Simulation summary

crystal  symmetry  experiment  theory  result
Ba$_2$Pd$_{10}$H  Cmm2  -  r²SCAN  crystallographic density D$_x$ 9.42 g/cm³; decomposition energy (negative if stable) -5 meV per atom; cohesive energy 4.01 eV atom⁻¹; N(E$_F$) 0.86 per eV per atom
RbCrSe$_2$  R3m  -  r²SCAN+rVV10  crystallographic density D$_x$ 5.02 g/cm³; decomposition energy (negative if stable) 5 meV per atom; cohesive energy 3.59 eV atom⁻¹
PtPb  P63/mmc  -  r²SCAN  crystallographic density D$_x$ 14.95 g/cm³; decomposition energy (negative if stable) -58 meV per atom; cohesive energy 4.54 eV atom⁻¹; N(E$_F$) 0.48 per eV per atom
KGdPdO$_3$  C2/m  -  r²SCAN  crystallographic density D$_x$ 6.44 g/cm³; decomposition energy (negative if stable) 6 meV per atom; cohesive energy 5.08 eV atom⁻¹
Ba$_2$Zn(PO$_4$)$_2$  P2$_1$/c  -  r²SCAN  crystallographic density D$_x$ 4.60 g/cm³; decomposition energy (negative if stable) 15 meV per atom; cohesive energy 5.49 eV atom⁻¹
Ga$_2$Te$_3$  Cc  Ga2Te3 (sphalerite, F-43m): density = 5.75 g/cm³  vdW-DF3-opt2  crystallographic density D$_x$ 5.51 g/cm³; decomposition energy (negative if stable) -5 meV per atom
Ti$_6$AlSb  Pm$\bar{3}$  -  GGA-PBEsol  crystallographic density D$_x$ 5.42 g/cm³; decomposition energy (negative if stable) 31 meV per atom; N(E$_F$) 1.54 per eV per atom
Sr$_3$Ag$_2$In$_9$  Immm  -  r²SCAN  crystallographic density D$_x$ 6.78 g/cm³; decomposition energy (negative if stable) 2 meV per atom; cohesive energy 2.77 eV atom⁻¹; N(E$_F$) 0.24 per eV per atom
Ga2BiP  I-42d  -  r²SCAN  crystallographic density D$_x$ 6.22 g/cm³; cohesive energy 3.05 eV atom⁻¹
CuCrO$_4$  Cmcm  -  r²SCAN+U+rVV10  crystallographic density D$_x$ 4.31 g/cm³; decomposition energy (negative if stable) -23 meV per atom
SrSiN$_2$  P2$_1$/c  -  r²SCAN  crystallographic density D$_x$ 4.33 g/cm³; decomposition energy (negative if stable) -90 meV per atom; cohesive energy 5.40 eV atom⁻¹
Ba$_2$P$_2$S$_6$  P2$_1$/c  -  r²SCAN  crystallographic density D$_x$ 3.32 g/cm³; decomposition energy (negative if stable) -65 meV per atom; cohesive energy 4.23 eV atom⁻¹